monoclinic Ba₂MgAl₂As₄ (C2/m), (100) surface plane, top layer As, then Al, from the bulk band edges | r2SCAN+rVV10 | electron affinity 3.67 eV
hexagonal ZrPt₃Al₂ (P6₃/mmc), (101̄4) surface plane, top layer Pt, then Al and Pt | r²SCAN | tensile surface stress averaged over directions 1.8 N/m
icosahedral boron arsenide (B₆As), (101̄1) surface plane, top layer As, then B, from the bulk band edges | r²SCAN | ionization potential 6.75 eV
SiGe, In migration by the interstitial mechanism, ordered zinc-blende, charge +1 | HSE06 (remark: In r2SCAN the search met a form with two or more host atoms on other elements' sites, 1.3 eV under the path's top) | migration barrier (in all three dimensions) 1.60 eV
monoclinic Sr₂BiScO₆ (P2₁/c), Li-on-Sr substitution (Li_Sr) | DD-RSH-CAM (remark: further charges may be stable) | transition level above valence band (+2/+1) 1.66 eV | transition level below conduction band (+2/+1) 3.35 eV | transition level above valence band (+1/-1) 1.87 eV | transition level below conduction band (+1/-1) 3.14 eV
hexagonal W₂Se₃S (P6̄m2), (0001) surface plane, top layer S, then W, from the bulk band edges | r2SCAN+rVV10 | electron affinity 4.53 eV
Na2PdF4 (P21/c), (11-1) surface, ending in F over F and F | r²SCAN | outer atoms move out from slab middle (F) -0.23 Å
Rb2Ag(SCN)3 (P21/c), (010) surface, ending in Rb over N | r²SCAN | tensile surface stress averaged over directions -0.1 N/m
bixbyite indium oxide (Ia3̄), Mg-Zn pair (Mg_In–Zn_In) | HSE06 | binding energy (positive if they attract) (Fermi level at mid-gap) 0.48 eV | binding energy (positive if they attract) (Fermi level at the conduction band's bottom) -0.37 eV | binding energy (positive if they attract) (between neutral defects) 1.51 eV
m-hafnium oxide, Sn-Sr pair (Sn_Hf–Sr_Hf) | HSE06 (remark: some electrons of Sn_Hf–Sr_Hf(-4) may be the host's own) | metastable transition level above valence band (-3/-4) 4.60 eV | metastable transition level below conduction band (-3/-4) 1.08 eV
orthorhombic Sc₇AsS₅ (Cmcm), (010) surface plane, top layer As, then 2 S and 2 Sc | r²SCAN | surface energy 1.32 J/m2
β-tantalum oxynitride (P2₁/c), native Ta interstitial (Taᵢ) | r2SCAN with HSE06 band edges (remark: further charges may be stable) | transition level above valence band (+2/+1) 2.23 eV | transition level below conduction band (+2/+1) 0.90 eV
cubic Ce₃Ga (Pm3̄m), (110) surface plane, top layer half a layer of Ce, then CeGa | r²SCAN | outer atoms move out from slab middle (Ce) -0.60 Å
monoclinic Sr₃Ti₂VO₉ (C2/m), (100) surface plane, top layer half a layer of O, then SrTi | r2SCAN+U | tensile surface stress averaged over directions 0.3 N/m
monoclinic yttrium carbodiimide (C2/m), Y vacancy (V_Y) | r2SCAN with HSE06 band edges (remark: further charges may be stable) | zero phonon line (electron capture at charge -2) 1.73 eV | relaxation energy (electron capture at charge -2) 0.65 eV | mean phonon energy (electron capture at charge -2) 52 meV | lower bound on the Huang Rhys factor (electron capture at charge -2) 12.6 | classical barrier to nonradiative capture (electron capture at charge -2) 0.44 eV | emission peak if radiative (electron capture at charge -2) 1.08 eV
monoclinic MgTi₂O₂(PO₄)₂ (P2₁/c), small electron polaron | r²SCAN | trapping energy 0.78 eV | level below conduction band 1.72 eV | distortion energy 0.94 eV | hopping barrier 0.29 eV
monoclinic MgHg₂Te₃ (Cc), Te vacancy (V_Te), site 4a at 0.37 0.08 0.13 | DD-RSH-CAM (remark: further charges may be stable) | transition level above valence band (+2/0) 0.79 eV | transition level below conduction band (+2/0) 0.56 eV
SrAgSF (P4/nmm), Ag vacancy, in the growth that favours it most | r2SCAN with HSE06 band edges (remark: The perfect crystal gains by a distortion that a defect or a carrier set off in another calculation, so it is probably unstable at 0 K, and these numbers are for the undistorted form) | formation energy with Fermi level in mid gap -0.21 eV
Zn2Si2As3P (C2), (110) surface, ending in half a plane of Zn over As, from the bulk band edges | r²SCAN | electron affinity 3.87 eV
tetragonal Pu(IO₃)₄ (P4₂/n), (110) surface plane, top layer O, then I₂O₂ | r2SCAN+rVV10 | moment within spheres of topmost atoms (Pu) 3.59 μB
monoclinic BaHI₃O₉ (P2₁/c), native Ba interstitial (Baᵢ) | HSE06 (remark: further charges may be stable) | transition level above valence band (+2/0) 2.69 eV | transition level below conduction band (+2/0) 2.05 eV
orthorhombic hafnium nitride bromide (Pmmn) | r2SCAN+rVV10 | layer thickness between outermost nuclei 5.87 Å | layer strain when freed 0.0 % | layer spacing in the crystal 8.64 Å | shortest contact between layers 3.88 Å
cubic Ir₃Si₇ (Im3̄m), (110) surface plane, top layer half a layer of Si, then IrSi, from the bulk band edges | r²SCAN | ionization potential 4.70 eV
hexagonal Zr₅Ge₃ (P6₃/mcm), (101̄1) surface plane, top layer 2 Zr, then Ge | r²SCAN | work function 3.33 eV